tetragonal LaZrAs (P4/nmm), La_{Zr}[0], pure-element reservoirs, 24-atom supercell by TM (remark: doubtful: it includes the strain energy of another functional's geometry) => formation enthalpy 0.86 eV
tetragonal Mg5Pd (P4/mmm), V_{Pd}[0], supercell of 24 atoms by HSEsol => density of states within about 0.4 eV of the Fermi energy 0.326 states/eV per atom
tetragonal Pt4GaSi (P4/mmm), Si_{Pt}[0], supercell of 24 atoms by vdW-DF-cx => density of states within about 0.4 eV of the Fermi energy 0.357 states/eV per atom
NaMg2InSe4 (Ama2) by DFT (r2SCAN) => unit cell dimension a 8.571 Å, cell parameter along the b axis 8.578 Å, lattice constant c 12.25 Å, theoretical density 3.704 g/cm3, average nearest-neighbor distance 2.582 Å, average nearest-neighbor distance around Na (CN = 4) 2.779 Å
In5Ga3As3Sb5 (Cm) by hybrid DFT (HSE06) => theoretical energy of the lowest unoccupied state relative to the highest occupied state 0.000 eV
orthorhombic Sr3Pd4Sb4 (Pmmm), Sr_{i}[0], supercell of 33 atoms by DFT (PBEsol) => density of states within about 0.4 eV of the Fermi energy 0.331 states/eV per atom
hexagonal Sr2Zn2Sb2O (P63/mmc), V_{O}[0], supercell of 42 atoms by r²SCAN+D3(BJ) => theoretical widest band gap in the vicinity of the Fermi level 0.929 eV, theoretical energy of the lowest unoccupied state relative to the highest occupied state 0.929 eV
rhombohedral LiBaSr3Bi3O12 (R-3m) by r²SCAN0 => theoretical energy band gap 3.09 eV
hexagonal NbRuGe (P-6m2) by vdW-DF3-opt2 => density of states within about 0.4 eV of the Fermi energy 0.557 states/eV per atom
monoclinic Mg2ZnN2 (C2/m), (100)-oriented surface, 13.9 Å thick film by hybrid DFT (HSE06) => CBM depth below vacuum 3.26 eV
trigonal TaCrGaC (P-3m1) by DFT (PBEsol) => density of states within about 0.2 eV of the Fermi energy 0.619 states/eV per atom, VRH shear modulus G 112.4 GPa, VRH Young's modulus 284.7 GPa, c11 329.0 GPa, c12 128.9 GPa, c13 147.9 GPa
rhombohedral Sc5Hf3N8 (R-3m), F_{N} (next to 2 Hf and 4 Sc), substitution level 1/16 by PET-MAD-S 1.6 (machine-learned potential) => energy of substitution -0.08 eV
monoclinic TiPt2Zn2 (C2/m) by DFT (r2SCAN) => density of states within about 0.2 eV of the Fermi energy 0.487 states/eV per atom
monoclinic ZrPS (C2/m) by DFT (r2SCAN) => unit cell dimension a 6.073 Å, cell parameter along the b axis 12.39 Å, lattice constant c 3.577 Å
cubic Ti2Rh6B (Fm-3m), Ta_{Ti}, substitution level 1/8 by DFT (r2SCAN) => unit cell dimension a 7.844 Å, average bond length at the dopant site (12 nearest neighbors) 2.771 Å, atomic volume change ΔΩ/Ω_0 0.354 %
Ta2Mo2C3 (C2/m), (001) surface, 15.6 Å film by DFT (PBEsol) => vacuum work function 3.95 eV
ZnSiSb2 (I-42d), (110) surface, 8.5 Å film by DFT (r2SCAN) => ionization energy 4.83 eV
orthorhombic ordered Cd0.6Zn0.4S0.4Te0.6 (Imm2), Cd_{i}[0], supercell of 30 atoms by DFT (r2SCAN) => largest host-atom relaxation distance 2.065 Å
TiReMoS3Se3 (Cm) by r²SCAN+D3(BJ) => formation energy per atom -0.94 eV atom⁻¹
CrIr5, (10-10) surface slab, thickness ≈ 12 Å, indexed as {11-20} in the underlying hexagonal cell by hybrid DFT (HSE06) => theoretical energy band gap 0.00 eV
Mg5SeTe4 (I-4m2) by DFT (r2SCAN) => atomic volume 32.1 Å^3/atom
CoCu3Al2 (C2/m) by DFT (PBEsol) => theoretical energy band gap 0.00 eV
hexagonal TiV2 (P63/mmc) by MEAM (force field) (remark: without LO-TO splitting) => maximum zone-center phonon frequency (no LO-TO splitting) 332 cm^-1
monoclinic AgInSe2O8 (C2/m), Se_{i}[0], supercell of 36 atoms by PBE0 => theoretical widest band gap in the vicinity of the Fermi level 3.433 eV, theoretical energy of the lowest unoccupied state relative to the highest occupied state 3.433 eV